First-principles data

gas-phase protolysis Si(CH3)3(N(CH3)2) + CH3C(O)OH → Si(CH3)3(OC(CH3)(O)) + HN(CH3)2
functional: PW6B95-D3(BJ)//ωB97X-D3(BJ)
remark: the same calculation in ωB97M-V missed its lab check on activation energies
enthalpy of the singlet transition state relative to the separated reactants at 298 K: 10.4 kJ mol⁻¹

reaction 3 MoO2Cl2(g) + 2 (CH3)2NNH2(g) → Mo(s) + 2 MoOCl3(g) + 4 CO(g) + 8 H2(g) + 2 N2(g)
functional: rev-vdW-DF2
remark: this method missed its lab check, putting depositions too far uphill
E_elec(products) − E_elec(reactants): 8.27 eV
ΔG at 200 °C with each gas at 1 bar: -0.95 eV
ΔG at 300 °C with each gas at 1 bar: -2.47 eV
ΔG at 400 °C with each gas at 1 bar: -4.01 eV